DFT results

Task: estimate the r2SCAN+rVV10 result for the reaction Y-O + NH3 → Y-NH2 + H-O of one molecule with one Y-O bond in amorphous Y2O3 (at one 2.12 Å bond picked for a low transition state, with the attacked Y bonded to 5 O, and the leaving O to 4 Y at angles of 96°, 98° and 160° to the bond, with the molecule beside it, before it reacts) (remark: a learned potential made the glass; other bonds change too).
Answer: Y–O distance for the scissile bond (attacked to departing atom) 2.31 angstrom, Y–N distance (attacked atom to the molecule's N) 2.66 angstrom, separation of the migrating hydrogen from the molecule-derived nitrogen 1.05 angstrom and O(leaving)–H(transferred) distance 1.78 angstrom

Task: estimate the PBE0-D3(BJ)//ωB97X-D3(BJ) result for the gas-phase dissociative ionization e⁻ + CoCp(CO)(NCMe) → CoCp(NCMe)⁺ (rearranged) + CO + 2 e⁻ (NCMe: acetonitrile) (remark: not checked against measurements; a ground state's spin is unsure).
Answer: E<sub>th</sub> (thermochemical, 0 K) 6.74 eV

Q: What does ωB97X-D3(BJ) give for the homogeneous gas reaction SiH<sub>2</sub>I<sub>2</sub> + F → SiHI<sub>2</sub> + HF (abstraction by F)?
A: The Si–H interatomic distance for the bond that reacts in the first reactant is 1.48 angstrom, the first-reactant Mayer bond order for the Si–H bond that undergoes reaction is 0.94 and the Si Hirshfeld charge (first reactant) is 0.24 e.

Task: estimate the RPBE//rev-vdW-DF2 result for Al(hfac)(CH3) adsorbed on Al/Cu-terminated η2-CuAl(001) (axes b < c < a) (hfac: hexafluoroacetylacetonate) (remark: the same calculation in rev-vdW-DF2 missed its lab check).
Answer: energy of formation from Al(s), CH<sub>4</sub>(g), H<sub>2</sub>O(g), HF(g) and H<sub>2</sub>(g) 9.32 eV

Task: estimate the harmonic transition-state theory on r2SCAN+rVV10//rev-vdW-DF2 result for the elementary step CH<sub>3</sub>CH<sub>2</sub>OH(ad) → CH<sub>3</sub>CH<sub>2</sub>O(ad) + H(ad) on acac-modified Mo(110) (ligand density 2.3 nm⁻²) (1.75 nm² cell, acac: acetylacetonate) (remark: the same calculation in rev-vdW-DF2 missed its lab check on clean surfaces' barriers; the layer has a lower arrangement that the search missed; the barrier may be too high, as the path starts above the reactants' lowest state; any barrier to entering the layer is left out).
Answer: log10 of the unblocked reaction probability per gas-surface encounter at 300 °C (no blocking by the layer) 0.0

Q: What does HSE06 ΔSCF on r2SCAN geometries give for Hf substituting for La next to Hf substituting for La in hexagonal lanthana (charge 0, on the O site with 4 La at 2.37 to 2.45 Å, atom: Hf with 6 O at 2.10 to 2.16 Å, part of the defect) (remark: such values missed their lab check, which had only other elements; the frozen core may make Hf's shifts 10 to 20% too large)?
A: The Hf 4f core-level binding energy shift relative to substitutional Hf on the La site in charge state +1 is -0.45 eV.

Task: estimate the PBEsol result for NbOI<sub>2</sub>-type TaOBrI monolayer, Br/I bridge-ordered, metals dimerized across Br (in a form with the metals paired across the other halogen, from a polar start, on its own relaxed lattice) (remark: not checked against measurements; it has no polar well).
Answer: relative energy vs. the polar state 48.49 meV per 8-atom cell

Q: What does r2SCAN+rVV10//rev-vdW-DF2 give for the reaction Ru(chd)(CO)3* → Ru(cyclo[CH2CHCHCHCHCH])(CO)3* + H* on Ru(10-15) precovered with 5.9 O per nm² (1.69 nm² cell, chd: 1,3-cyclohexadiene) (remark: the same calculation in rev-vdW-DF2 missed its lab check on clean surfaces' barriers; the layer rearranges into a higher form than its reference, and a lower one may exist; the search may have missed a lower arrangement of the layer; the clean surface was searched harder than the layer; it binds differently on the clean surface)?
A: The ΔE<sub>a</sub>,app (covered − clean), with gas-phase reference states is 2.25 eV.

Q: What does r2SCAN give for a Ge dangling bond (backed by two Ge and one Si) with added OH near the interface of SiO2 on relaxed Si0.25Ge0.75(001) (0.5 Å into the Si0.25Ge0.75 from interface 2) (remark: one site in one model; shallow levels aren't counted; a lower structure may be missing)?
A: The sole stable charge state within the Si<sub>0.25</sub>Ge<sub>0.75</sub> band gap is 0.00 e.

Q: What does HSE06 give for interstitial O near the orthorhombic Hf<sub>0.5</sub>Zr<sub>0.5</sub>O<sub>2</sub>(100)/amorphous SiO<sub>2</sub> interface (0.2 Å into the orthorhombic Hf0.5Zr0.5O2 from interface 1, bonded to 1 Hf + 2 Zr at charge +1, bonded to 1 Hf + 2 Zr at charge -2) (remark: one site in one model; the defect moves or rebonds away from this site; this method missed its lab check)?
A: The Fermi contact coupling of 17O at the atom carrying the most spin, charge state -1 is -44.3 MHz.

Task: estimate the ωB97M-V//r2SCAN+rVV10 result for the ligand transfer F* + SiCl2(CH3)2 → Cl* + SiFCl(CH3)2, which hands Cl to a top Pb atom (originally bonded to 7 F) on β-PbF2(111) (1.35 nm² cell) (remark: r2SCAN+rVV10 missed its lab check on barriers; a barrierless path may exist; a lower path may exist; a more strongly bound state lies off this path).
Answer: overall barrier including desorption (largest rise from any state to a later one) 0.19 eV

Task: estimate the r2SCAN ΔSCF on r2SCAN+rVV10 geometries result for an O atom (bonded to 3 Al of the surface) of reacted NO (split into N (on Al) and O (on Al)) on bare Al(111) (coverage 0.91 per nm²) (remark: not checked against measurements; other products may be lower).
Answer: O 1s BE shift from O with 2 bonded H neighbors in H<sub>2</sub>O vapor (WF of the adsorbate-free surface added) -4.88 eV, O 1s binding-energy shift excluding final-state relaxation, with the pre-adsorption surface work function added (reference: O bonded to 2 H in gas-phase H<sub>2</sub>O) 0.23 eV and final-state (FS) term of the O 1s CLS (ref. O bound to 2 H in H<sub>2</sub>O gas, adsorbate-free surface WF added) -5.11 eV

Task: estimate the r2SCAN result for the (100) surface of ZrAl3 [I4/mmm] (D023 structure, 16.0 Å slab, relaxed in the 1×1 cell, cut between atomic planes 2.00 Å apart, with Zr and Al outermost on both sides, for the Al atom 0.08 Å below the outermost atom).
Answer: vertical shift from the bulk lattice site (positive towards the vacuum) 0.07 angstrom, lateral displacement relative to the bulk-terminated position 0.00 angstrom, QTAIM atomic charge -0.55 e and nearest-neighbor Al-Al distance 2.814 angstrom

Q: What does r2SCAN on HSE06 geometries give for the Rh interstitial in 4H-silicon carbide (4H polytype, charge +1, spin 1, about C3v symmetry, nucleus: C with 4 Si at 1.87 to 1.99 Å and 1 Rh at 2.32 Å, 2.32 Å from the atom with the most spin, mean of 3 alike) (remark: the ground state is unsure)?
A: The net spin within the atom's Voronoi cell is 0.091 electrons.

Task: estimate the PBE0-D3(BJ) on r2SCAN+rVV10 geometries result for the reaction Ti-O + H2 → Ti-H + H-O of one molecule with one Ti-O bond in glassy SrTiO<sub>3</sub> (at one 1.84 Å bond picked for a low product, with the attacked Ti bonded to 5 O, and the leaving O to 1 Ti and 4 Sr at angles of 89°, 95°, 105° and 159° to the bond) (remark: a learned potential made the glass).
Answer: calculated electronic gap of the cell at k = 0 before the gas molecule enters 5.65 eV and calculated band gap E<sub>g</sub> of the simulation cell (Γ point, pre-reactive complex) 5.65 eV

Task: estimate the ωB97M-V//r2SCAN+rVV10 result for SiMe3(NHSiMe3) adsorbed on aminated monoclinic HfO2(001), with 3.8 bridging NH2 and 3.8 bridging OH per nm² (coverage 0.95 per nm², intact) (remark: not checked against measurements; the surface is metastable, as it has a lower form).
Answer: electronic adsorption energy ΔE<sub>ads</sub>, exothermic negative -1.03 eV

Task: estimate the PBE0-D3(BJ) on r2SCAN+rVV10 geometries result for the reaction Si-CH3 + HBr → Si-Br + CH4 of one molecule with one Si-CH3 bond in hydrogenated amorphous silicon carbide (SiC:H) with 42% H (modelled as Si40C44H60) (mean over 3 typical bonds) (remark: barely checked against measurements; the glass is a bond-switching model; probably about 0.2 eV too low, to judge by coupled cluster on molecules).
Answer: energy of the transition state with respect to the separated reactants (free molecule and glass) 1.43 eV and reaction barrier measured from the molecule's most stable state beside the bond 1.43 eV

Q: What does r2SCAN give for Ga-site Cu impurity at the Lomer edge dislocation with As core in gallium(III) arsenide [F-43m, cubic] (Burgers vector 1/2⟨110⟩, line along ⟨110⟩, glide plane (001), core structure: 5/7 ring, one defect per 16.0 Å of line) (remark: the crystal between the cell's cores is strongly sheared)?
A: The nearest-neighbor distance of Cu at the dislocation core, charge state -2 is 2.40 angstrom, the Löwdin Q(Cu), core site, charge state -2 is 0.71 e, the distance of the lowest-energy site from the dislocation core centre, charge state -2 is 3.3 angstrom and the excess Voronoi volume of its most stable site in the clean dislocation core, for charge state -2 is 18.9 %.

Q: What does B3LYP-D4/C-PCM give for the first TS of the aqueous Al(OH)F(H<sub>2</sub>O)-NHAl(OH)<sub>2</sub>(H<sub>2</sub>O) + HF reaction (Al-N bond breaking, cluster model of AlN) (3 further explicit waters, etchant at 1 mol/L, a path on which the metal first binds the new group; at this point: Al-F forms)?
A: The distance between the central Al and the leaving N is 1.901 angstrom, the modulus of the imaginary frequency ω<sub>i</sub> is 125 cm⁻¹, the internuclear distance of the nascent Al–F bond is 2.580 angstrom and the angle between the forming bond and the leaving-group bond is 78 deg.

Task: estimate the rev-vdW-DF2 result for C5H5 adsorbed on Rh(100) (1.16 nm² cell).
Answer: electron work function at a surface coverage of 3.4 nm⁻² 3.75 eV and adsorbate Bader charge, averaged over the adlayer, at 3.4 adsorbates/nm² -0.33 e

Q: What does r2SCAN+rVV10 give for the band of the O-H stretch of weakly hydrogen-bonded OH2 bonded to Y (one mode per cell) at the reacting site after the step Y-O-H* + HfCl4 → Y-O-HfCl3* + HCl (earlier: YCp3 binds at O-H and loses Cp as CpH, then H2O replaces the grafted group's Cp with OH, releasing CpH (twice)) on (101) surface of α-cristobalite SiO<sub>2</sub> with 4.9 Q³ silanols/nm² (1.6 nm² cell) (remark: not checked against measurements; one OH had gained or lost an atom beforehand, which the equation doesn't show; the product may have lower forms)?
A: The IR intensity per cell with the field normal to the surface is 30 km/mol.

Q: What does harmonic transition-state theory on RPBE//rev-vdW-DF2 give for the reaction Si2H6* → 2 SiH3* on Si-terminated TaSi2(10-12) precovered with 9.2 Cl per nm² (1.53 nm² cell) (remark: the layer has a lower arrangement that the search missed; the surface itself rearranges; counts from the reactant's rearranged layer; the top may be too high, as its layer is in a higher form than the reactant's; may include a further rebuilding of the surface; the layer is metastable; only an estimate, as no saddle converged)?
A: The log10 of the unblocked reaction probability per gas-surface encounter at 300 °C (no blocking by the layer) is -40.4.

Task: estimate the rev-vdW-DF2 result for an ordered monolayer of the carboxylic acid C9H18O2 (R-COOH → RCOO* + ½ H2, R = octyl) on pristine (110) face of RuAl (3.99 molecules per nm², 1 per cell) (remark: r2SCAN+rVV10's magnetism here may be an artefact).
Answer: number of gauche dihedrals in the tail chains 0 per cell, mean number of adsorbate–substrate bonds 2 per molecule, O_ads–Al_surf bond distance 1.92 angstrom and O_ads–Ru_surf bond distance 2.13 angstrom

Task: estimate the r2SCAN+rVV10 result for planar-constrained hexagonal h-AlN with 25% of the cations replaced by Be and 25% by Ge (stress-free, one quasi-random Al24Be12Ge12N48 cell) (remark: not checked against measurements).
Answer: lattice parameter a 3.172 angstrom and unit-cell edge c 4.400 angstrom

Task: estimate the r2SCAN result for an O atom (bonded to 2 Ga; 3.88 Å from the defect) at interstitial H (charge +1; as a hydroxyl; nearest metals Ga at 2.4 Å, Ga at 2.5 Å, Zn at 2.8 Å, Zn at 2.8 Å and Ga at 3.0 Å) in a-Ga-Zn-O (cation ratio Ga:Zn = 1:1) (remark: such values missed their lab check; a learned potential made the glass).
Answer: ¹⁷O quadrupolar coupling constant C_Q -5.55 MHz and quadrupolar asymmetry parameter η<sub>Q</sub> 0.44

Task: estimate the HSE06 result for Cd substituting for Al in ordered AlSb<sub>0.125</sub>As<sub>0.875</sub> [F-43m, cubic] (an ordered alloy, on the 16e site with 3 As + 1 Sb neighbours at a mean 2.49 Å) (remark: not checked against measurements).
Answer: PL FWHM (300 K, electron capture, initial charge 0) 0.25 eV

Task: estimate the r2SCAN ΔSCF on r2SCAN+rVV10 geometries result for a surface Zr atom (bonded to 6 O, and to Cl of the adsorbate; 1.2 Å below the adsorbate-free surface's top heavy atom) beside intact adsorbed TaCl5 on hydroxylated monoclinic ZrO<sub>2</sub> (-111) facet with 4.5 μ-OH groups per nm² (coverage 0.75 per nm²) (remark: its lab check passed, but had no case like this; its calibration, in a metal, may not carry over; a bond of the surface opens; less sure for a transition metal in a compound).
Answer: Zr 3d5/2 binding energy (referenced to the vacuum level of the adsorbate-free surface, calibrated to one measured line) 186.60 eV

Task: estimate the HSE06-D3(BJ)//r2SCAN+rVV10 with a ωB97M-V cluster correction result for the reaction AlCl3(g) → AlCl2* + Cl* (dissociative adsorption) at two bonded surface atoms (bare Si and bare Si) on otherwise hydrogen-terminated Si(110) surface (1.25 nm² cell) (remark: r2SCAN+rVV10 missed its lab check on barriers; a higher saddle may lie on the way; the saddle covers only a later part of the step; the saddle covers only part of the step).
Answer: barrier for the reverse reaction 0.01 eV

Q: What does PBEsol on HSE06 geometries give for Li substituting for Ga next to F substituting for O in beta-gallium(III) oxide [C2/m, monoclinic] (charge +2, spin 3/2, on the Ga site with 4 O at a mean 1.84 Å and the O site with 4 Ga at a mean 2.01 Å, about Cs symmetry, nucleus: Li with 1 F at 1.79 Å and 3 O at 1.88 to 1.89 Å, part of the defect, 1.88 Å from the atom with the most spin) (remark: the ground state is unsure)?
A: The a<sub>iso</sub>(⁷Li) is -2.82 MHz, the dipolar HFCC A<sub>dip</sub> of ⁷Li (A∥ = A<sub>iso</sub> + 2A_dip) is -0.67 MHz, the C<sub>Q</sub>(⁷Li) is -0.08 MHz and the net spin within the atom's Voronoi cell is -0.005 electrons.

Task: estimate the DD-PBE0 on HSE06 geometries result for Sc substituting for Si in sinoite (disilicon dinitride oxide) (charge +1, spin 1, about C1 symmetry).
Answer: summed spin population Σρ(N) 1.89 electrons, summed spin population Σρ(O) 0.12 electrons, summed spin population Σρ(Sc) -0.01 electrons and summed spin population Σρ(Si) 0.00 electrons

Q: What does optB86b-vdW on r2SCAN geometries give for Zr migration by the vacancy mechanism in PtAl2 [Fm-3m] (on Al's site, paired with a vacancy of Al) (remark: not checked against measurements; activation energies built on it missed their lab check)?
A: The migration energy for three-dimensional diffusion is 0.94 eV and the E<sub>saddle</sub>,max (solute hops) − E<sub>min</sub> (solute–vacancy pair) is 0.60 eV.

Task: estimate the r2SCAN+rVV10 result for a w-ZnO(0001) parallel-plate capacitor (RuAl(110) plates, shorted, V = 0) (8 cation planes thick, CsCl-type RuAl strained to fit the film, abrupt single-domain model, at the interface that the polarization points away from) (remark: not checked against measurements; the electrode is strained by up to 6.2%; an electrode reconstructed).
Answer: out-of-plane separation Δz between the film's outermost cations and the electrode's terminating plane 2.79 angstrom, interface-plane rumpling on the electrode side 1.18 angstrom, Bader charge summed over the near half of the electrode, per interface area 6.03 e/nm², average Bader charge per O atom in the film's outermost O layer -1.39 e and maximum height of the film's O atoms above its outermost cation plane 0.69 angstrom